CH3F on the bare (101) surface of anatase TiO2, molecular adsorption, coverage 0.86 nm⁻² by r2SCAN+rVV10 → q_ads (Bader, net) 0.02 e, vacuum energy level shift on adsorption -0.64 eV
Mo2N(001) slab (β phase, Mo/N termination) with MoONCl adsorbed by rev-vdW-DF2 → total net Bader charge summed over the adsorbate atoms -1.20 e, ΔΦ (after minus before adsorption) at one adsorbate per 1.08 nm² 0.74 eV, highest adsorbate normal-mode frequency (harmonic approximation) 751 cm^-1
acetic acid adsorbed on hydroxylated bixbyite In2O3(111), with 3.4 bridging OH per nm², coverage 0.56 per nm², intact by r2SCAN+rVV10 (remark: at best metastable, as a reacted form is lower in r2SCAN+rVV10) → q_ads (Bader, net) -0.19 e, vacuum energy level shift on adsorption 0.29 eV
CH2C(C)CH2 on tetragonal MoSi2(112) with Si termination by rev-vdW-DF2 → total net Bader charge summed over the adsorbate atoms -2.18 e, ΔΦ (after minus before adsorption) at one adsorbate per 1.24 nm² -0.16 eV, highest adsorbate normal-mode frequency (harmonic approximation) 3126 cm^-1
HCOO adsorbed on CH3C-precovered Rh(111) with 4.0 CH3C per nm², 1.01 nm² of surface per periodic cell by rev-vdW-DF2 → total net Bader charge summed over the adsorbate atoms -0.58 e, adsorption-induced work function change -0.08 eV, highest adsorbate normal-mode frequency (harmonic approximation) 2901 cm^-1
TiI* on Al-terminated Al3Ti(110) by rev-vdW-DF2 → total net Bader charge summed over the adsorbate atoms 0.40 e, ΔΦ (after minus before adsorption) at one adsorbate per 1.4 nm² 0.44 eV, highest adsorbate normal-mode frequency (harmonic approximation) 317 cm^-1
Ru(cyclo[CCHCHCHCH]) adsorbed on Ru/Si-terminated CsCl-type RuSi(110) by rev-vdW-DF2 → total net Bader charge summed over the adsorbate atoms -0.27 e, ΔΦ (after minus before adsorption) at one adsorbate per 0.97 nm² -1.03 eV, highest adsorbate normal-mode frequency (harmonic approximation) 3146 cm^-1
cyclo[CH(O)CHCH2CH2CHCH] adsorbed on Ir(111) by rev-vdW-DF2 → total net Bader charge summed over the adsorbate atoms -0.43 e, ΔΦ (after minus before adsorption) at one adsorbate per 1.03 nm² -1.05 eV, highest adsorbate normal-mode frequency (harmonic approximation) 3023 cm^-1
Sn(NMe2)4 adsorbed on hydroxylated monoclinic HfO2(-111), with 2.3 terminal OH, 2.3 bridging OH and 2.3 H2O per nm², molecular adsorption, coverage 0.76 nm⁻² by r2SCAN+rVV10 (remark: at best metastable, as a reacted form is lower in r2SCAN+rVV10; a bond of the surface opens) → q_ads (Bader, net) 0.11 e, vacuum energy level shift on adsorption -0.57 eV
CH2OH* on Si-terminated CoSi2(111) by rev-vdW-DF2 → total net Bader charge summed over the adsorbate atoms -0.52 e, ΔΦ (after minus before adsorption) at one adsorbate per 1.12 nm² 0.03 eV, highest adsorbate normal-mode frequency (harmonic approximation) 3550 cm^-1
AlMe3 adsorbed on zinc-blende ZnS(110), with one H2S for each top Zn, a third of them split into SH and H, molecular adsorption, coverage 0.82 nm⁻² by r2SCAN+rVV10 → q_ads (Bader, net) 0.00 e, vacuum energy level shift on adsorption 0.44 eV
adsorbed SiH2OC(CH3)(CHC(CH3)(O)) on Mo(111) by rev-vdW-DF2 (remark: some starts fell apart, so it may be short-lived) → total net Bader charge summed over the adsorbate atoms -1.64 e, ΔΦ (after minus before adsorption) at one adsorbate per 1.2 nm² -0.29 eV, highest adsorbate normal-mode frequency (harmonic approximation) 3030 cm^-1
H* on Si-terminated HfSi(210) (lattice constants b < c < a) by rev-vdW-DF2 → total net Bader charge summed over the adsorbate atoms -0.54 e, ΔΦ (after minus before adsorption) at one adsorbate per 1.07 nm² -0.01 eV, highest adsorbate normal-mode frequency (harmonic approximation) 1331 cm^-1
EtI adsorbed on TiN(111), with a full layer of O in the places of the next N, molecular adsorption, coverage 1.08 nm⁻² by r2SCAN+rVV10 (remark: an idealized termination) → q_ads (Bader, net) 0.04 e, work function change upon adsorption -0.06 eV
tmm adsorbed on Al-terminated RuAl(100), tmm: trimethylenemethane by rev-vdW-DF2 → total net Bader charge summed over the adsorbate atoms -1.56 e, ΔΦ (after minus before adsorption) at one adsorbate per 1.07 nm² 0.23 eV, highest adsorbate normal-mode frequency (harmonic approximation) 3063 cm^-1
CH4 on dried a-SiO2, free OH density 1.4 × 10¹⁴ cm⁻², with strained, exposed Si, molecular adsorption, coverage 0.69 nm⁻² by r2SCAN+rVV10 (remark: one small patch, and a learned potential made the glass; the surface is metastable, as it has a lower form) → q_ads (Bader, net) 0.01 e, vacuum energy level shift on adsorption -0.04 eV